trigonal NbTaSe2Cl2 (P3m1)
functional: r2SCAN+D4
calculated bandgap: 1.05 eV

orthorhombic SrTeO3 (Ama2)
functional: DFT-r2SCAN
calculated bandgap: 2.11 eV

tetragonal GaMnRaN4 (I-4)
functional: DFT-HSE06
calculated bandgap: 1.38 eV

orthorhombic ZnNaAs (Pnma)
functional: DD-r2SCANH with spin-orbit coupling
calculated bandgap: 1.51 eV